DFT results

Gd2S3-type Sc2O3 in Pnma, F on O's site by a hydrogen-like model (on r2SCAN's band mass) (remark: a hydrogen-like estimate) -> distance of the deepest charge transition level from the closer band edge, calculated with HSE06 0.01 eV, ionisation energy of the F donor (E_CBM − E_D) from HSE06 0.01 eV
WN2 (tungsten dinitride) in P6422, No. 181, O_{N} by a hydrogen-like model (on r2SCAN's band mass) (remark: a hydrogen-like estimate) -> distance of the deepest charge transition level from the closer band edge, calculated with HSE06 0.01 eV, ionisation energy of the O donor (E_CBM − E_D) from HSE06 0.01 eV
MgTa2N4 in Cmcm, Ga on Mg's site by a hydrogen-like model (on r2SCAN's band mass) (remark: a hydrogen-like estimate) -> distance of the deepest charge transition level from the closer band edge, calculated with HSE06 0.00 eV, ionisation energy of the Ga donor (E_CBM − E_D) from HSE06 0.00 eV
Zn3MoN4 in Pmn21, Ga on Zn's site by the study of a defect in HSE06 (on r2SCAN's structures) -> distance of the deepest charge transition level from the closer band edge, calculated with HSE06 0.40 eV, ionisation energy of the Ga donor (E_CBM − E_D) from HSE06 0.40 eV
ordered Sn0.25Ge0.25Si0.5 in I-42d, No. 122, P_{Si} by a hydrogen-like model (on r2SCAN's band mass) (remark: a hydrogen-like estimate) -> distance of the deepest charge transition level from the closer band edge, calculated with HSE06 0.02 eV, ionisation energy of the P donor (E_CBM − E_D) from HSE06 0.02 eV
Ga4SnSb2Te in I-42m, No. 121, Si_{Ga} by a hydrogen-like model (on r2SCAN+rVV10's band mass) (remark: a hydrogen-like estimate) -> distance of the deepest charge transition level from the closer band edge, calculated with HSE06 0.00 eV, ionisation energy of the Si donor (E_CBM − E_D) from HSE06 0.00 eV
ordered In0.75Al0.25Sb in P-43m, No. 215, Hf_{In} by a hydrogen-like model (on r2SCAN+rVV10's band mass) (remark: a hydrogen-like estimate) -> distance of the deepest charge transition level from the closer band edge, calculated with HSE06 0.00 eV, ionisation energy of the Hf donor (E_CBM − E_D) from HSE06 0.00 eV
MgCdS2 in R-3m, Cl on S's site by a hydrogen-like model (on r2SCAN+rVV10's band mass) (remark: a hydrogen-like estimate) -> distance of the deepest charge transition level from the closer band edge, calculated with HSE06 0.01 eV, ionisation energy of the Cl donor (E_CBM − E_D) from HSE06 0.01 eV